Within r2SCAN+rVV10, Rh(SH)S (space group R3m) is found to have a conduction-band effective mass parallel to the ab plane of 0.52 mₑ and an effective electron mass in the c direction of 0.51 mₑ.

Within r2SCAN+rVV10, C20H13ClO2S (space group P-1) is found to have a me* (17° from [10−1]) of 2.8 mₑ, an effective electron mass along a direction 13° from [010] of 11 mₑ and a me* (13° from [1−11]) of 18 mₑ.

Bi2TeSe2 (space group Immm) was studied in r2SCAN+rVV10, where its electron effective mass along b equals 0.046 mₑ, its effective electron mass in the c direction equals 0.45 mₑ and its me*[100] equals 0.46 mₑ.

Ra2AcTaO6 (space group C2/m) was studied in DFT (r2SCAN), where its electron effective mass along b equals 0.50 mₑ, its effective mass mn* for electrons 7° away from the c axis equals 0.53 mₑ and its effective electron mass at 7° to the a* axis equals 3.0 mₑ.

Within r2SCAN+rVV10, CsCu2Sc3Te6 (space group C2/m) is found to have a conduction-band effective mass at 6° from the a axis of 0.36 mₑ, an electron effective mass along b of 0.72 mₑ and an effective electron mass at 6° to the ab-plane normal of 1.9 mₑ.

Within r2SCAN+rVV10, Sr4SbAsBr2 (space group P2/m) is found to have an electron effective mass along b of 0.34 mₑ, a me* (3° from [101]) of 0.43 mₑ and a [10−1]-direction electron mass of 0.57 mₑ.

Within DFT (r2SCAN), Ba7Ti2Ta4O21 (space group R-3m) is found to have a conduction-band effective mass parallel to the ab plane of 1.7 mₑ.

Li2NpSn3Se6 (space group C2/m) was studied in r2SCAN+rVV10, where its electron effective mass along b equals 3.1 mₑ, its effective electron mass at 11° to the ab-plane normal equals 3.2 mₑ and its conduction-band effective mass at 11° from the a axis equals 9.0 mₑ.

NiPtHfO6 (space group P42nm) was studied in r2SCAN+U, where its conduction-band effective mass parallel to the ab plane equals 3.8 mₑ.

Ca3Fe2W2O12 (space group Pm) was studied in r2SCAN+U, where its electron effective mass along b equals 0.98 mₑ, its me* (22° from [10−1]) equals 5.5 mₑ and its me* (3° from [101]) equals 14 mₑ.

Within r2SCAN+rVV10, BaCaHgP2 (space group Cmc21) is found to have an effective electron mass in the c direction of 0.24 mₑ, an electron effective mass along b of 0.25 mₑ and a me*[100] of 0.27 mₑ.

Within DFT (r2SCAN), Sr3LaCu4O8 (space group Pmc21) is found to have an electron effective mass along b of 0.78 mₑ, an effective electron mass in the c direction of 0.80 mₑ and a me*[100] of 2.2 mₑ.